Q: What does r²SCAN+rVV10 give for a 2-atom Ru nanocluster on the (0001) face of 4H-SiC, with one hydrogen atom bound to each outermost silicon atom (lowest form found, including any reaction with the surface) (remark: it reacts with the surface, and a lower structure may well be missing)?
A: The shortest Ru-Ru bond length in the cluster is 2.89 Å, the shortest distance to a surface H atom is 1.61 Å, the net atomic charge summed over the cluster, Bader method is -0.56 e, the sum of the Hirshfeld spin moments of the cluster atoms is 0.0 μ_B and the cluster adhesion energy referenced to the unrelaxed gas-phase cluster in its supported shape (positive means bound) is 6.90 eV.